Sr-Mg-In compound SrMg2In6 (No. 71); r²SCAN; absorption of a small sphere in water (400 to 700 nm) 10 μm²/μm³; absorption of a small sphere in water (700 to 1350 nm) 4.3 μm²/μm³
CsKTl2Cl8 (I-4); r2SCAN+rVV10 shifted to the HSE06 gap; refractive index at 589 nm (across c) 1.81; refractive index at 589 nm (along c) 1.79
Sr9Sb3N2 (P-3m1); r2SCAN+rVV10; permittivity at 633 nm (ε1) 5.0; permittivity at 633 nm (ε2) 1.5
Rb4LiMn3Br12 (Im-3m); r2SCAN+U+rVV10; nearest neighbours (Mn–Br) 2.58 Å; nearest neighbours (Li–Br) 2.71 Å; nearest neighbours (Rb–Br) 3.74 Å
Mg2CuGa2 (C2/m); r²SCAN; permittivity at 633 nm (ε1) -7.7; permittivity at 633 nm (ε2) 19
C7H7Cl2CuNO (No. 2); HSE; computed least direct gap 3.12 eV
sodium barium phosphide Na4BaP2 (No. 166); HSE; computed least direct gap 1.62 eV; computed band gap with spin-orbit coupling 1.60 eV
Zr-Pd-Ag-Al compound ZrPdAgAl (No. 216); r²SCAN; bulk modulus 144 GPa